DFT results

cubic zinc telluride; r2SCAN; hydrostatic piezoelectric coefficient dh 0.0 pC/N; maximum shear-mode piezoelectric charge coefficient 2.9 pC/N; highest piezoelectric coupling k² for thickness-shear vibration 0.3 %
Bi1 La1 O3 [R3c]; r2SCAN; hydrostatic piezoelectric coefficient dh 21.7 pC/N; minimum principal piezoelectric strain coefficient for a field along the polar axis -4.5 pC/N; maximum shear-mode piezoelectric charge coefficient 157.1 pC/N; highest piezoelectric coupling k² for thickness-shear vibration 53.8 %